Crystal; Method; Remark; Formation energy referenced to solid Ta and gas-phase HF, NH₃ and H₂ [eV]
Ta(NH₂)F₃ adsorbed on (10-11)-oriented ε-TaN terminated by nitrogen atoms; optB88-vdW//rev-vdW-DF2; the same calculation in rev-vdW-DF2 missed its lab check; -7.60